Simulation summary

| Compound | Space group | Case | Functional | Ionisation energy [eV] |
|---|---|---|---|---|
| CdSe3Zn2(010) surface | Cc, #9 | 6.1 Å slab | DFT-HSE06 | 6.16 |